First-principles data

OH-terminated amorphous TiO$_{2}$ (4.1 OH nm⁻²), reaction O-[C4H12NSi]* + MoO2Cl2 → O-MoOCl2(O[C4H12NSi])* at a full inhibitor layer of bis(dimethylamino)dimethylsilane (bound by SiMe2(NMe2)2 + H* → SiC4H12N* + C2H7N; 2.0 per nm²), supercell area of 1.46 nm² | r2SCAN+rVV10 (remark: one patch of a glass that a learned potential made) | min of the two reacting Si-O distances at the TS 1.79 Å | reacting Si-O distance at the transition state (longer of two) 1.96 Å | transition-state Mo–O distance (reacting atoms) 1.98 Å
cubic Ta (Im-3m), pure shear stress on the (001) plane in the [100] direction | r2SCAN meta-GGA | strain along the plane normal under 1.4% shear 0.0 % | strain along the plane normal under 3.5% shear 0.0 % | strain along the plane normal under 7% shear 0.1 % | strain along the plane normal under 10.5% shear 0.0 % | strain along the plane normal under 14% shear 0.2 % | strain along the plane normal under 17.5% shear 0.6 %
(110) surface of niobium carrying 7.3 F per nm² on the terrace, etch step *NbF3 + *F → NbF4(g) (the Nb is an adatom, and takes F from the terrace), cell area 1.23 nm² | RPBE//r2SCAN+rVV10 (remark: not checked against measurements; the open-shell product is less sure; the saddle may be that of another motion) | overall activation barrier including product desorption (maximum energy increase from any state to a subsequent one) 1.61 eV
diamond cubic Si (Fd-3m), Co on Si's site, charge -1, spin 1, about Cs symmetry, nucleus: Si with 1 Co at 2.31 Å and 3 Si at 2.33 to 2.38 Å, 2.31 Å from the atom with the most spin, mean of 2 alike | HSE06 hybrid DFT | site spin magnetisation (Voronoi-cell integration) -0.012 electrons | l = 0 projected spin population in the atom's PAW sphere -0.004 electrons | p-projected spin magnetization within the atom's PAW sphere -0.023 electrons | d-orbital spin population in the atom's PAW sphere 0.003 electrons
the reaction (CH3)3CNH* → (CH3)3CN* + H* on Si-terminated TaSi2(10-12) | RPBE//rev-vdW-DF2 (remark: not checked against measurements) | reaction energy with each species adsorbed separately 0.42 eV
the gas-phase addition MoOCl3 + NH3 → Mo(NH2)(OH)Cl3 | ωB97X-D3(BJ) | ΔS of reaction at 1 bar and 298 K -161.8 J/(mol K) | vibrational zero-point term in Δ$_{r}$H 7.5 kJ mol⁻¹
gaseous ZrCl3(NCMe), name: (acetonitrile)trichlorozirconium | ωB97M-V//ωB97X-D3(BJ) (remark: not checked against measurements) | ionization energy (adiabatic) 5.92 eV
initially bare bixbyite In2O3(111), after replacing 10.1 O per nm² by S, reaction O(surface) + 1/2 S2(g) → S(surface) + 1/2 O2(g), cell area 1.78 nm² | HSE06//r2SCAN+rVV10 (remark: not checked against measurements; a rebuilt layer, which a real surface needn't reach) | mean ΔE$_{rxn}$ from zero up to this coverage 0.96 eV
zinc-blende AlAs (F-43m), O on As's site, charge -1, O relaxed off the site, no free-carrier scattering, 1e20 defects/cm³ | HSE06 (partly with r2SCAN force constants) + T-matrix and Boltzmann transport (remark: the same calculation in r2SCAN missed its lab check on dopants that give free carriers) | LTC at 300 K with the defect modelled solely by its mass difference ΔM 60.0 W m-1 K-1
CH$_{4}$* → CH$_{3}$* + H* on Ru(0001) | optB88-vdW//rev-vdW-DF2 (remark: not checked against measurements) | reaction energy with each species adsorbed separately -0.31 eV
process SiF$_{2}$(OH)$_{2}$(g) + e⁻ → SiF(OH)$_{2}$(g) + F⁺(g) + 2e⁻ | ωB97M-V//ωB97X-D3(BJ) (remark: not checked against measurements) | thermochemical onset at 0 K 24.49 eV
m-ZrO$_{2}$, aluminum-hydrogen pair (Al$_{\mathrm{Zr}}$–H$_{\mathrm{i}}$), charge 0, atom: O with 3 Zr at 2.06 to 2.13 Å, 2.9 Å from the defect | r2SCAN meta-GGA | O Bader charge q (ground state) -1.29 e | Bader charge difference Δq of O (defective minus pristine crystal) 0.07 e
CH3NCH2 adsorbed on Co(0001) | r2SCAN+rVV10//rev-vdW-DF2 (remark: the same calculation in rev-vdW-DF2 missed its lab check) | adsorption energy ΔE$_{ads}$ (exothermic negative) -1.68 eV | E$_{form}$ (ref. CH$_{4}$(g), NH$_{3}$(g), H$_{2}$(g)) 1.81 eV
gaseous OsOF2, name: difluorooxoosmium | binary-encounter-Bethe (BEB) theory on Hartree-Fock orbitals with an ωB97M-V threshold (remark: not checked against measurements; Hartree-Fock's electronic state may differ from DFT's) | electron-impact ionization rate constant (Maxwellian EEDF, T$_{e}$ = 2 eV) 1e-16 m³/s | electron-impact ionization rate constant (Maxwellian EEDF, T$_{e}$ = 3 eV) 8.6e-16 m³/s | electron-impact ionization rate constant (Maxwellian EEDF, T$_{e}$ = 5 eV) 6.2e-15 m³/s | electron-impact ionization rate constant (Maxwellian EEDF, T$_{e}$ = 10 eV) 3.8e-14 m³/s
a-In–Ga–Zn–O with cation ratio In:Ga:Zn = 2:1:3, Zn atom (bonded to 4 O; 3.51 Å from the defect) at an O vacancy (charge +2; the missing O was bonded to 1 In, 1 Ga and 2 Zn; nearest metals Zn at 1.8 Å, In at 2.1 Å, Zn at 2.5 Å, Ga at 2.7 Å and Zn at 3.1 Å) | LAK on r2SCAN geometries (remark: such values missed their lab check; a learned potential made the glass; includes a lasting rearrangement of the glass) | ⁶⁷Zn quadrupole coupling constant (C_Q) 31.6 MHz
dissociative electron attachment to gas-phase H$_{2}$NO yielding O⁻ and NH$_{2}$ | r2SCAN-D4//ωB97X-D3(BJ) (remark: not checked against measurements) | thermochemical onset at 0 K 2.43 eV